Simulation summary

Q: What does PBEsol ΔSCF on HSE06 geometries give for an O atom (bonded to 2 Si at 1.63 Å with an angle of 130°; 5.0 Å from the defect's centre; 4.4 Å into the amorphous SiO2 from the interface at the Ga face (0001) of GaN) at an O vacancy (charge 0; 3.6 Å into the amorphous SiO2 from the interface at the Ga face (0001) of GaN) in a stack of slab of GaN with SiO2-covered polar faces (remark: atoms' shifts narrowly missed their lab check; one small model of the interface)?
A: The core-level O 1s binding-energy shift (relative to the mean line inside the amorphous SiO2 without the defect) is -0.23 eV, the initial-state part of the O 1s shift (relative to the mean line inside the amorphous SiO2 without the defect) is -0.10 eV and the final-state (screening) part of the O 1s shift (relative to the mean line inside the amorphous SiO2 without the defect) is -0.13 eV.

Task: estimate the LAK on r2SCAN geometries result for an O atom (neighbours Ga at 1.87 Å (which has 4 O), Ga at 1.87 Å (4 O), Ga at 2.00 Å (4 O); 4.96 Å from the defect) at an O vacancy holding one H (charge 0; as H on metal; the missing O was bonded to 1 In, 2 Ga and 1 Zn; nearest metals Ga at 1.8 Å, Zn at 2.1 Å, In at 2.3 Å, Ga at 2.5 Å and Ga at 3.5 Å) in amorphous In-Ga-Zn oxide (In:Ga:Zn = 1:4:1) (remark: not checked against measurements; a learned potential made the glass; it may ionize in a larger cell; this form is never the stable one in HSE06).
Answer: isotropic ¹⁷O hyperfine coupling -133 MHz, principal ¹⁷O hyperfine value (smallest in size) -126 MHz, principal ¹⁷O hyperfine value (middle in size) -127 MHz and principal ¹⁷O hyperfine value (largest in size) -147 MHz

Q: What does r2SCAN+rVV10//rev-vdW-DF2 give for decomposition of adsorbed CH3C(N)NC to adsorbed CH3CN and adsorbed CN on the Ir(111) surface (remark: not checked against measurements)?
A: The reaction energy (each species adsorbed separately) is 0.34 eV.

Task: estimate the ωB97M-V/SMD//B3LYP-D4 with 12 explicit outer waters plus a DLPNO-CCSD(T) correction found without them result for the displacement of H2O from [Ga(H2O)6]³⁺ by C2H3N to form [Ga(C2H3N)(H2O)5]³⁺ in aqueous solution (ligand, in any protonation state: acetonitrile) (remark: the same calculation in ωB97M-V/SMD missed its lab check; the method's mean absolute error on like measurements is 2.3 log units; a structure keeps a stray imaginary mode).
Answer: log10 of the binding constant at 25 °C -3.5

Q: What does r2SCAN+rVV10 give for a short-circuited VN(111)/AlN(0001)/VN(111) capacitor with a wurtzite film and N-terminated electrodes (thickness 8 cation planes, B1-VN strained in plane to the ferroelectric, atomically sharp interfaces, monodomain) (remark: the same calculation in HSE06 missed its lab check; the electrode is strained by up to 5.6%; an electrode reconstructed)?
A: The electron barrier (interface that the polarization points away from) is 3.57 eV, the electron barrier (interface that the polarization points toward) is 4.10 eV, the hole barrier (interface that the polarization points away from) is 1.37 eV and the hole barrier (interface that the polarization points toward) is 0.84 eV.

Q: What does transition-state theory on CCSD(T)//PBE0-D3(BJ) give for the gas-phase reaction GeH3(SH) → GeH2 + H2S (remark: not checked against measurements)?
A: The log10 of the high-pressure rate constant in s⁻¹ (200 °C) is -9.1, the log10 of the high-pressure rate constant in s⁻¹ (300 °C) is -5.1 and the log10 of the high-pressure rate constant in s⁻¹ (400 °C) is -2.3.

Task: estimate the RPBE result for a 4-atom Cu cluster on Co(0001) (unreacted with the surface) (remark: the same calculation in r2SCAN+rVV10 missed its lab check).
Answer: energy of the heaped or upright form less the flat-lying form 0.56 eV

Q: What does r2SCAN ΔSCF on r2SCAN+rVV10 geometries give for a C atom (in C3H9Si; bonded to 3 H and Si; one of 3 alike) of reacted SiMe3Cl (split into C3H9Si (on O) and Cl (on Mg)) on bare MgO (100) substrate (coverage 0.71 × 10¹⁴ cm⁻²) (remark: not checked against measurements; other products may be lower)?
A: The core-level C 1s binding-energy shift (relative to C bonded to 3 H and Si in gaseous SiMe3Cl) is -1.45 eV, the initial-state part of the C 1s shift (relative to C bonded to 3 H and Si in gaseous SiMe3Cl) is -0.47 eV and the final-state (screening) part of the C 1s shift (relative to C bonded to 3 H and Si in gaseous SiMe3Cl) is -0.98 eV.

Q: What does transition-state theory with Eckart tunneling on ωB97M-V//ωB97X-D3(BJ) give for the gas-phase protolysis WH2Cp2 + HCl → WHCp2Cl + H2 (remark: this method missed its lab check on rates)?
A: The log10 of the reaction probability per collision (100 °C, high-pressure limit) is -19.7, the log10 of the reaction probability per collision (200 °C, high-pressure limit) is -16.2, the log10 of the reaction probability per collision (300 °C, high-pressure limit) is -14.0 and the log10 of the reaction probability per collision (400 °C, high-pressure limit) is -12.3.

Q: What does ωB97M-V//ωB97X-D3(BJ) give for gaseous GeCl(OH) (name: chloro(hydroxo)germanium) (remark: not checked against measurements)?
A: The vertical ionization energy is 10.61 eV, the adiabatic ionization energy is 10.00 eV, the vertical electron affinity is 0.45 eV, the adiabatic electron affinity is 0.75 eV and the anion vertical detachment energy is 0.95 eV.

Q: What does PBEsol give for alpha-Zr (r²SCAN geometry)?
A: The product ρλ of resistivity and mean free path (constant mean free path, along a) is 15.5 ×10⁻¹⁶ Ω m², the product ρλ of resistivity and mean free path (constant mean free path, along c) is 10.7 ×10⁻¹⁶ Ω m² and the product ρλ of resistivity and mean free path (constant mean free path, from the conductivity's mean over directions) is 13.5 ×10⁻¹⁶ Ω m².

Q: What does r²SCAN give for a Zn atom (bonded to 4 O; 2.60 Å from the defect) at an O vacancy holding two H (charge +2; as one H on metal and a hydroxyl; the missing O was bonded to 3 Ga; nearest metals Ga at 1.8 Å, Ga at 1.9 Å, Ga at 2.2 Å, Ga at 3.4 Å and Ga at 3.7 Å) in a-Ga-Zn-O (cation ratio Ga:Zn = 5:1) (remark: not checked against measurements; a learned potential made the glass; without the cell's charged background, about 0.2 eV higher per unit of positive charge; with the core hole its sign may differ)?
A: The initial-state Zn 1s binding-energy shift (relative to its element's mean in the defect-free film) is 0.49 eV and the initial-state Zn 1s binding-energy shift (relative to the same atom without the defect) is 0.55 eV.

Task: estimate the r²SCAN result for AuIn2 (Fm-3m) (remark: not checked against measurements).
Answer: share of the projected density of states at the Fermi level (Au s orbitals) 3 %, share of the projected density of states at the Fermi level (Au p orbitals) 5 %, share of the projected density of states at the Fermi level (Au d orbitals) 9 %, share of the projected density of states at the Fermi level (In s orbitals) 23 %, share of the projected density of states at the Fermi level (In p orbitals) 60 % and share of the projected density of states at the Fermi level (In d orbitals) 1 %

Task: estimate the rev-vdW-DF2//r2SCAN+rVV10 result for MoO2Br2 adsorbed on a full inhibitor layer of butanethiol (bound by BuSH → C4H9S* + ½ H2; 5.6 per nm²) on bare TiN(100) (1.78 nm² cell) (remark: not checked against measurements; the reference layer relaxed to a lower form).
Answer: molecular adsorption energy (negative if bound) -0.34 eV

Task: estimate the ωB97M-V//r2SCAN+rVV10 result for atomic Cl adsorbed on fluorinated monoclinic ZrO2(-111), with 18.0 F per nm² (coverage of 0.75 × 10¹⁴ cm⁻²) (remark: not checked against measurements; the surface is metastable, as it has a lower form).
Answer: adsorption energy (negative if bound) -0.28 eV and adsorption energy (against half a free Cl2 molecule) 0.97 eV

Task: estimate the PBE0-D3(BJ)/SMD//B3LYP-D4 result for the aqueous SiH(SiH3)2–F + H2O reaction (Si–F cleavage, cluster model of Si following a halogen etch) (3 additional explicit water molecules, pure water, associative mechanism) (remark: this method missed its lab check; the change with temperature is unreliable).
Answer: log10 of the Eyring rate per bond in s⁻¹ (80 °C, in pure water) 2.0 and log10 of the Eyring rate per bond in s⁻¹ (160 °C, in pure water) 2.4

Q: What does r²SCAN give for an O atom (bonded to 1 In, 1 Ga and 1 Zn; 2.70 Å from the defect) at an O vacancy holding one H (charge +1; as H on metal; the missing O was bonded to 1 In, 1 Ga and 2 Zn; nearest metals Ga at 1.9 Å, Zn at 2.0 Å, In at 2.1 Å, Zn at 2.6 Å and Ga at 3.5 Å) in a-InGaZnO4 cooled at a rate of 270 × 10¹² K/s (remark: not checked against measurements; a learned potential made the glass; without the cell's charged background, about 0.2 eV higher per unit of positive charge; with the core hole its sign may differ)?
A: The initial-state O 1s binding-energy shift (relative to its element's mean in the defect-free film) is -0.43 eV and the initial-state O 1s binding-energy shift (relative to the same atom without the defect) is -0.12 eV.

Task: estimate the scalar-relativistic PBE0 result for a free pair of neutral boron and cobalt atoms (lowest-lying state found, unrestricted orbitals) (remark: unlike r2SCAN's).
Answer: net number of unpaired spins (0.4 Å apart) 0.00, net number of unpaired spins (0.45 Å apart) 0.00 and net number of unpaired spins (0.6 Å apart) 0.00

Task: estimate the ωB97X-D3(BJ) result for gaseous Nb(OEt)3⁺ (doublet, cation of: triethoxoniobium).
Answer: Hirshfeld charge on the Nb atom 1.02 e, Hirshfeld charge on each ethoxo ligand -0.01 e, Hirshfeld spin population on the Nb atom 0.98 and Hirshfeld spin population on each ethoxo ligand 0.01

Task: estimate the a collision-limit estimate on CCSD(T)//PBE0-D3(BJ) with Lindemann falloff result for the gas-phase reaction AlH(CH3)2 → AlH(CH3) + CH3 (remark: not checked against measurements).
Answer: log10 of an upper bound on the rate constant in s⁻¹ (300 °C, in 100 Pa of N2) -13.4

Q: What does HSE06 give for a vacancy on an outer site of N in free-standing monolayer MoSi2N4 (remark: not checked against measurements)?
A: The formation energy when neutral (from N2 gas) is 5.50 eV.

Q: What does CCSD(T)//ωB97X-D3(BJ) give for gaseous Zn(SMe) (name: (methanethiolato)zinc) (remark: not checked against measurements)?
A: The vertical ionization energy is 7.81 eV, the adiabatic ionization energy is 7.76 eV, the vertical electron affinity is 1.51 eV, the adiabatic electron affinity is 1.71 eV and the anion vertical detachment energy is 1.99 eV.

Q: What does r2SCAN+rVV10 give for SiH3Cl on the hydroxylated (001) facet of anatase-phase TiO2 carrying 4.7 terminal OH groups per nm² (molecularly adsorbed at 0.78 per nm²) (remark: partly dissociated, with a bond stretched by over 18%; the real surface's reconstruction is left out)?
A: The shortest bond from adsorbate Cl to surface Ti is 2.42 Å, the shortest bond from adsorbate H to surface Ti is 2.09 Å, the shortest bond from adsorbate Si to surface O is 1.67 Å, the largest change in Si-Cl bond length on adsorption is 0.495 Å and the largest change in Si-H bond length on adsorption is 0.079 Å.

Q: What does ωB97X-D3(BJ) give for the reactant complex of the gas-phase ligand exchange MoO2Br2 + AlH3 → MoH(O)2Br + AlH2Br (singlet)?
A: The Al-Br distance (bond that the reaction forms) is 3.93 Å and the Al-Br Mayer bond order (bond that the reaction forms) is 0.00.

Task: estimate the scalar-relativistic r2SCAN result for a free pair of neutral vanadium and xenon atoms (lowest-lying state found, unrestricted orbitals).
Answer: net number of unpaired spins (0.7 Å apart) 3, net number of unpaired spins (0.8 Å apart) 1, net number of unpaired spins (0.9 Å apart) 1, net number of unpaired spins (1 Å apart) 3, net number of unpaired spins (1.1 Å apart) 3 and net number of unpaired spins (1.2 Å apart) 5

Q: What does r2SCAN+rVV10 give for a free-standing (100) slab of polar orthorhombic (Pca21) ZrO2 with 6 cation layers (polar axis c, 1×2 cell, bare, doped with 1 Al for Zr and 1 interstitial H per 51 Å² cell, dopants in the second cation layer) (remark: this method missed its lab check; the doped film is only metastable; the doped film is only metastable with the dopants in the middle)?
A: The segregation energy from the film's middle (negative if favorable) is -0.308 eV per Al.

Q: What does r2SCAN-D4//ωB97X-D3(BJ) give for O⁺ fragment ion production via e⁻ + ZrO(OH) → Zr(OH) + O⁺ + 2e⁻ in the gas phase (remark: not checked against measurements)?
A: The thermochemical threshold energy at 0 K is 21.63 eV.

Task: estimate the RPBE result for the Al adatom on Al/Y-terminated D019 Al3Y(0001) (ideal cut) (remark: the same calculation in r2SCAN missed its lab check on pure metals' adatoms; this ideal face wouldn't be stable in equilibrium).
Answer: migration barrier 0.66 eV

Q: What does r2SCAN + T-matrix and Boltzmann transport give for a Be_{Al} center in wurtzite AlN (defect charge -1, conc. 1E20 cm-3, w/o free-carrier scattering, directional avg.) (remark: this method missed its lab check on dopants that give free carriers; the defect's scattering is probably a little low)?
A: The lattice thermal conductivity at 200 K is 475 W/(m K), the lattice thermal conductivity at 400 K is 182 W/(m K) and the lattice thermal conductivity at 600 K is 114 W/(m K).

Q: What does LDA give for m-phase ZrO2 (P21/c) containing aluminum at 6.25% and tantalum at 6.25% of all cations (no applied stress, one SQS realization with cell contents Zr28Al2Ta2O64)?
A: The mean static permittivity (at fixed strain) is 19.7, the lowest principal static permittivity (at fixed strain) is 16.3, the middle principal static permittivity (at fixed strain) is 20.6 and the highest principal static permittivity (at fixed strain) is 22.3.

Q: What does PBEsol ΔSCF on r2SCAN geometries give for a Pt atom (bonded to 9 Pt at 2.71 to 3.12 Å and 1 Hf at 2.80 Å; 0.3 Å outside the electrode's outer plane) in a stack of monoclinic HfO2(010) between Pt(111) electrodes (remark: atoms' shifts narrowly missed their lab check; one small model of the interface)?
A: The core-level Pt 4f binding-energy shift (relative to the mean line inside the electrode) is -0.01 eV, the initial-state part of the Pt 4f shift (relative to the mean line inside the electrode) is -0.34 eV and the final-state (screening) part of the Pt 4f shift (relative to the mean line inside the electrode) is 0.33 eV.

Task: estimate the PBEsol on rescaled r2SCAN geometries result for Nb (Im-3m) (remark: not checked against measurements).
Answer: bulk ballistic conductance per area at 300 K (along [10-1]) 1.91 ×10¹⁵ S/m²